[transition-state theory on optB88-vdW//r2SCAN+rVV10] SiOCH model surface of methylated a-SiO2 (2.8 Si-CH3/nm², 1.4 OH/nm²), reaction O-H* + SiH3Cl → O-SiH3* + HCl, 1.45 nm² surface unit cell, gas-phase pressure of 10 Pa (remark: r2SCAN+rVV10 missed its lab check on sticking probabilities; one patch of a glass that a learned potential made; the slab may have a lower form): Arrhenius activation energy of the surface reaction starting from the adsorbed state at 250 °C = 1.11 eV, log10 of the surface reaction rate constant relative to the adsorbed state, k in s⁻¹, T = 250 °C = 0.8, decadic logarithm of the reverse reaction rate constant, k in s⁻¹, at 250 °C = 0.3, log10 of the reactive uptake coefficient at 250 °C = -10.0
[transition-state theory on optB88-vdW//r2SCAN+rVV10] amorphous Al2O3 with 7.2 OH per 100 Å² of surface, reaction Mo(MeCp)(CO)2(NO) → Mo(MeCp)(CO)(NO)* + CO (Mo(MeCp)(CO)2(NO) = dicarbonyl(methylcyclopentadienyl)(nitrosyl)molybdenum) at a full inhibitor layer of (dimethylamino)trimethylsilane (bound by SiMe3(NMe2) + H* → SiC3H9* + C2H7N; 2.7 per nm²), less one molecule per cell,, 1.11 nm² surface unit cell, gas-phase pressure of 10 Pa (remark: not checked against measurements; from a constrained structure, not a true saddle; one patch of a glass that a learned potential made; the slab has a lower form; the true top may be higher; with estimated vibrations): Arrhenius activation energy of the surface reaction starting from the adsorbed state at 250 °C = 0.78 eV, log10 of the surface reaction rate constant relative to the adsorbed state, k in s⁻¹, T = 250 °C = 5.6, decadic logarithm of the reverse reaction rate constant, k in s⁻¹, at 250 °C = 5.7, log10 of the reactive uptake coefficient at 250 °C = -4.6
[transition-state theory on r2SCAN+rVV10] amorphous HfO2 with 6.7 OH per 100 Å² of surface, reaction O-H* + MoCl5 → O-MoCl4* + HCl at a full inhibitor layer of acetylacetone (enol) (bound by Hacac + OH* → C5H7O2* + H2O; 3.3 per nm²), less one molecule per cell,, 1.19 nm² surface unit cell, gas-phase pressure of 10 Pa (remark: not checked against measurements; one patch of a glass that a learned potential made; with estimated vibrations): Arrhenius activation energy of the surface reaction starting from the adsorbed state at 400 °C = 0.47 eV, lg(A/s⁻¹) for the forward reaction of the adsorbed reactant, T = 400 °C = 12.0, log10 of the surface reaction rate constant relative to the adsorbed state, k in s⁻¹, T = 400 °C = 8.5, decadic logarithm of the reverse reaction rate constant, k in s⁻¹, at 400 °C = 6.7, log10 of the reactive uptake coefficient at 400 °C = -3.0
[transition-state theory on optB88-vdW//r2SCAN+rVV10] bare Ru(0001) slab, reaction Ru(EtCp)2 → C14H17Ru* + H* (by C-H scission; Ru(EtCp)2 = bis(ethylcyclopentadienyl)ruthenium) at a full inhibitor layer of hexamethyldisilazane (bound by SiMe3(NHSiMe3) → Si2C6H18N* + ½ H2; 1.9 per nm²), 1.57 nm² surface unit cell, gas-phase pressure of 10 Pa (remark: not checked against measurements; with estimated vibrations): Arrhenius activation energy of the surface reaction starting from the adsorbed state at 250 °C = 0.97 eV, log10 of the surface reaction rate constant relative to the adsorbed state, k in s⁻¹, T = 250 °C = 3.5, decadic logarithm of the reverse reaction rate constant, k in s⁻¹, at 250 °C = 10.0, log10 of the reactive uptake coefficient at 250 °C = -7.0
[transition-state theory on ωB97M-V//r2SCAN+rVV10] amorphous Si3N4 with 4.3 NH2 and 4.3 NH per 100 Å² of surface, reaction [C5H9O2]* + Ru(tmm)(CO)3 → [C5H9O2]Ru(tmm)(CO)2* + CO (Ru(tmm)(CO)3 = tricarbonyl(trimethylenemethane)ruthenium) at a full inhibitor layer of pivalic acid (bound by tBuCOOH + NH2* → C5H9O2* + NH3; 3.4 per nm²), less one molecule per cell,, 1.16 nm² surface unit cell, gas-phase pressure of 10 Pa (remark: not checked against measurements; its edge-sharing tetrahedra may be unusually reactive; one patch of a glass that a learned potential made; the slab has a lower form; with estimated vibrations): Arrhenius activation energy of the surface reaction starting from the adsorbed state at 250 °C = 1.70 eV, log10 of the surface reaction rate constant relative to the adsorbed state, k in s⁻¹, T = 250 °C = -2.9, decadic logarithm of the reverse reaction rate constant, k in s⁻¹, at 250 °C = 9.6, log10 of the reactive uptake coefficient at 250 °C = -13.6
[transition-state theory on r2SCAN+rVV10] bare W(110) slab, reaction HfCpCl3 → C5H4Cl3Hf* + H* (by C-H scission; HfCpCl3 = trichloro(cyclopentadienyl)hafnium) at a full inhibitor layer of butanethiol (bound by BuSH → C4H9* + S* + ½ H2; 2.7 per nm²), 1.48 nm² surface unit cell, gas-phase pressure of 10 Pa (remark: not checked against measurements; the inhibitors move aside, over an unknown barrier; with estimated vibrations): Arrhenius activation energy of the surface reaction starting from the adsorbed state at 250 °C = 1.18 eV, lg(A/s⁻¹) for the forward reaction of the adsorbed reactant, T = 250 °C = 12.2, log10 of the surface reaction rate constant relative to the adsorbed state, k in s⁻¹, T = 250 °C = 0.8, decadic logarithm of the reverse reaction rate constant, k in s⁻¹, at 250 °C = 3.0, log10 of the reactive uptake coefficient at 250 °C = -10.6
[transition-state theory on rev-vdW-DF2//r2SCAN+rVV10] bare Cu(111) slab, reaction benzaldehyde → C7H5O* + H* (by C-H scission), 0.88 nm² surface unit cell, gas-phase pressure of 10 Pa (remark: this method missed its lab check on sticking probabilities): Arrhenius activation energy of the surface reaction starting from the adsorbed state at 250 °C = 0.74 eV, log10 of the surface reaction rate constant relative to the adsorbed state, k in s⁻¹, T = 250 °C = 7.0, decadic logarithm of the reverse reaction rate constant, k in s⁻¹, at 250 °C = 10.0, log10 of the reactive uptake coefficient at 250 °C = -6.6